Computed values

According to DFT-PBEsol, Ti$_{2}$PtN [R-3m, No. 166] (cell parameters taken from Ti$_{2}$RhN) has a lowest ω$_{opt}$(Γ) (< 0 if imaginary) of 113.0 1/cm, a ρ$_{ab}$ (phonon-limited, 300 K) of 16.59 μΩ-cm, a ρ$_{c}$ (phonon-limited, 300 K) of 74.44 μΩ-cm, an electron-phonon coupling constant λ of 0.392 and an electronic mean free path ℓ at 300 K of 5.936 nm.

Measurements on VOCl (orthorhombic, Pmmn) find an ordered moment of 1.48 μB (for V, 4 K). According to r²SCAN+D3(BJ), VOCl (vanadium(III) oxychloride) [C2/m, No. 12] has a highest spin moment of any atom of 1.627 μB.

According to SevenNet-0 (machine-learned potential), HfNbMo2 [Fm-3m] has an E$_{f}$ of -0.20 eV per atom.

According to hybrid DFT (HSE06), AgInAt$_{4}$ [I-4, No. 82] (-0.8% equibiaxial strain in (001)) has a calculated lowest direct band-gap energy E$_{dir}$ of 2.120 eV.

At the PET-OMAD-S (machine-learned potential) level, TlCdRhCl$_{6}$ [P312, No. 149] (+1% equibiaxial strain in (10-10), other strain components zero) shows a lowest ω$_{opt}$(Γ) (< 0 if imaginary) of 24.98 1/cm.

According to TPSS, B$_{2}$NP [R3m, No. 160] (+4.5% equibiaxial strain in (10-10), other strain components zero) (remark: doubtful: the gap is so narrow that the bands may be crossed or inverted) has a calculated lowest direct band-gap energy E$_{dir}$ of 0.721 eV.

At the DFT-PBEsol level, SnGeSi$_{6}$ [Pmm2, No. 25] ([010]–[001] shear strain: +3%) shows an energy relative to the unstrained structure of 3.813 meV/atom and a σ$_{shear}$ of 1.860 GPa.

At the DFT (r2SCAN) level, TiAl$_{3}$ (titanium trialuminide) [Pmmm, No. 47] (remark: doubtful: two programs disagree under PBEsol) shows a c of 5.504 angstrom.

According to DFT-PBEsol, ZrSiC$_{2}$ [P3m1, No. 156] (remark: doubtful) has a low-frequency dielectric constant of 23.0.

According to B1WC, InAlGa2P4 [Pmm2] has a ΔE$_{mix}$ vs. Pmm2 InGa$_{3}$P$_{4}$ and Pmm2 InAl$_{3}$P$_{4}$ of 3.388 meV/atom.

According to N12, ScInS$_{2}$ [P6$_{3}$/mmc, No. 194] (-4.5% equibiaxial strain in (0001), other strain components zero) (remark: doubtful) has a calculated lowest direct band-gap energy E$_{dir}$ of 1.464 eV.

According to DFT (r2SCAN), B$_{5}$P$_{2}$AsBi$_{2}$ [C2, No. 5] has an average ε$_{∞}$ of 11.91 and a zero-frequency electronic refractive index (directional average) of 3.451.